{"formula": "negatively charged NV center in cubic SiC strained by (+0.6%, +0.6%, 0%)", "xc": "VASP (HSE06)", "axial zero-field splitting [MHz]": 1833, "rhombic zero-field splitting parameter E [MHz]": 1.95}
{"formula": "negatively charged NV center in diamond with back-site germanium at a strain of (−0.8%, −0.8%, 0%)", "xc": "Our DFT code (PBE, 216 sites)", "axial zero-field splitting [MHz]": 2247}